* (100) orthorhombic InGa2N3 surface in Cmc21, 5.0 Å film: WC theoretical band-gap energy 1.21 eV
* (11-20) trigonal PdNiGe surface in P3m1, 6.1 Å film: GGA-PBE D(E) averaged from about 0.2 eV below to about 0.2 eV above EF 0.598 states/eV per atom
* monoclinic Mg2Ti3SnO10 in Cm: GGA-PBE theoretical band-gap energy 2.98 eV
* BaAg2S2 in P-3m1, (10-11) surface, 13.5 Å film: r²SCAN (remark: doubtful: it includes the strain energy of another functional's geometry) surface energy σ 0.65 J/m^2
* (001) orthorhombic HfPdSi surface in Pnma, 15.0 Å film: DFT-LDA E_vac − EF 3.80 eV
* half-Heusler YAuSn in F-43m: GGA-PBE (remark: doubtful: the gap is so narrow that the bands may be crossed or inverted) theoretical band-gap energy 0.12 eV
* monoclinic ordered Si1.5Ge0.5CO2 in C2, atomically thin sheet, 1 layer: r²SCAN+D3(BJ) (remark: doubtful) VBM depth below vacuum 6.95 eV
* triclinic ordered Al0.5Ga0.5B5N5As in P1: r²SCAN+D3(BJ)-ATM average volume per atom 12.5 Å^3/atom
* Ga5AlN6 in P31m: GGA-PBEsol theoretical band-gap energy 2.25 eV
* In2Sb2SeTe5 in Cm, Bi substituting for Te (site 4 of 5), 10% Bi: PBE+D3(BJ) unit-cell parameter a 19.13 Å, cell parameter along the b axis 4.263 Å, lattice parameter c 7.401 Å, mean dopant-site bond length (CN = 3) 3.034 Å, relative change in mean atomic volume -0.161 %
* (11-20) rhombohedral PbSn surface in R-3m, 8.5 Å film: GGA-PBE D(E) averaged from about 0.2 eV below to about 0.2 eV above EF 0.375 states/eV per atom
* Li4NH in I41/a, (001) surface, 4.9 Å film: PBE+D4 surface energy σ 0.87 J/m^2